DFT results

According to r2SCAN meta-GGA, the (10-10) surface of Ir2Si3 in P63/mmc has a surface formation energy of 1.43 J/m^2.
According to r2SCAN meta-GGA, the (112) surface of Nb4MoMn in P4/mmm (no spin) has a surface formation energy of 2.69 J/m^2.
At the r2SCAN+U level, Ni4TiGeO8 in F-43m shows a maximum zone-center phonon frequency without the nonanalytic correction of 772 cm⁻¹, a fraction of the total IR intensity in the strongest line of 57 %, a maximum IR mode intensity of 5629 km/mol per formula unit, a total integrated infrared absorption intensity per unit volume of 68.58 km/mol per Å³ and a frequency ω of the phonon with the highest infrared intensity of 633 cm⁻¹.
According to HSEsol, K2CuNbS4 in Fddd has an E_f of -1.18 eV atom⁻¹.
According to r2SCAN meta-GGA, Cr3B4 in Immm has a maximum magnetic moment on an individual atom of 1.49 μB, a magnetization of 0.00 T, a Fermi-level spin polarization magnitude of 0.00 % and an E(lowest non-FM order) − E(FM) of -30 meV per magnetic atom.
At the r2SCAN+rVV10 level, monoclinic Cu2SiS3 shows a LTC in the direction of easiest heat flow at 300 K from the phonon Boltzmann equation at the r2SCAN level of 5.45 W m-1 K-1.
At the r2SCAN meta-GGA level, the (02-21) surface of ScHf3Co8 in R3m shows a surface formation energy of 2.54 J/m^2.
At the Boltzmann equation in r2SCAN+rVV10 level, chalcopyrite MgSiAs2 in I-42d shows a fraction of the phonon thermal conductivity carried by interband tunneling at 300 K (r2SCAN BTE) of 1.00 %, a lattice thermal conductivity anisotropy ratio κ_max/κ_min at 300 K (BTE, r2SCAN) of 1.01, a smallest eigenvalue of the κL tensor at 300 K (r2SCAN-BTE) of 19.71 W m-1 K-1, a mean relative phonon linewidth at 300 K (BTE, r2SCAN) of 0.50 %, a r2SCAN BTE lattice thermal conductivity at 300 K, averaged over x, y and z of 19.77 W m-1 K-1 and an average lattice thermal conductivity at 300 K for a grain size of 20 nm (r2SCAN+rVV10) of 3.804 W m-1 K-1.